Calculated properties

DFT-r2SCAN gives HgAt2O6 [P21] a mean Bader basin volume V_Bader of Hg of 18.4 Å3, a mean Bader basin volume V_Bader of At of 16.1 Å3 and a mean Bader basin volume V_Bader of O of 14.5 Å3.

DFT-HSE06 gives RaZn2O3 [I4/mmm] a calculated energy gap of 2.63 eV.